Simulation summary

With MACE-MPA-0 (machine-learned potential), we obtain for a neutral vacancy on the O sublattice (VO) (site 3 of 3) in CdZn5O6 (P31m, trigonal) (36-atom supercell, referenced to the pure elements) a formation enthalpy of 3.95 eV.
Calculations on a neutral Si interstitial (Si_i) in SnGe11Si2 (Cm, monoclinic) (42-atom supercell, referenced to the pure elements) with DFT (LDA) (remark: doubtful: it includes the strain energy of another functional's geometry) yield a formation enthalpy of 2.75 eV.
Calculations on a neutral Ca vacancy in CaSnO3 (P21/c) (40-atom cell, from the pure elements) with DFT (LDA) (remark: doubtful: it includes the strain energy of another functional's geometry) yield a formation enthalpy of 10.29 eV.
With DFT-r2SCAN, we obtain for neutral antisite Ga on the As sublattice (GaAs) in InGa4As2Sb3 (Cm, monoclinic) (30-atom supercell, referenced to the pure elements) (remark: doubtful: it includes the strain energy of another functional's geometry) a formation enthalpy of 1.54 eV.
With DFT-HSE06, we obtain for a neutral vacancy on the Si sublattice (VSi) in Sc3Si2 (P4/mbm, tetragonal) (30-atom host supercell, Sc-rich regime) (remark: doubtful: it includes the strain energy of another functional's geometry) a formation enthalpy of 0.59 eV.
Calculations on a neutral N interstitial (N_i) in ZrWN (P4/nmm, tetragonal) (24-atom supercell, referenced to the pure elements) with r2SCAN+D3(BJ)-ATM yield a formation enthalpy of -3.30 eV.
With r2SCAN+D4, we obtain for neutral antisite Ga on the Sb sublattice (GaSb) in Ga3AlP3Sb (Pmm2, orthorhombic) (32-atom supercell, referenced to the pure elements) (remark: doubtful) a formation enthalpy of 0.84 eV.
With PET-OMat-S (machine-learned potential), we obtain for a neutral vacancy on the Ta sublattice (VTa) in TaIrCu4 (F-43m, cubic) (24-atom supercell, referenced to the pure elements) a formation enthalpy of 3.52 eV.
Calculations on a neutral Li interstitial defect (Li_i) in Ga2NP (Cm, monoclinic) (24-atom supercell, referenced to the pure elements) with DFT-HSE06 (remark: doubtful: it includes the strain energy of another functional's geometry) yield a formation enthalpy of 0.70 eV.
Calculations on a neutral vacancy on the Zn sublattice (VZn) (site 4 of 8) in Zn2SeTe (P3m1, trigonal) (48-atom supercell, referenced to the pure elements) with SevenNet-l3i5 (machine-learned potential) yield a formation enthalpy of 2.85 eV.
With DFT-HSE06, we obtain for a neutral Ge interstitial (Ge_i) in Ba9Ge4O (C2/m, monoclinic) (28-atom supercell, referenced to the pure elements) (remark: doubtful: it includes the strain energy of another functional's geometry) a formation enthalpy of 0.15 eV.
Calculations on a neutral vacancy on the Ni sublattice (VNi) (12-fold site) in TiNi3Si4 (Pmc21, orthorhombic) (32-atom supercell, referenced to the pure elements) with DFT (LDA) (remark: doubtful: it includes the strain energy of another functional's geometry) yield a formation enthalpy of 2.03 eV.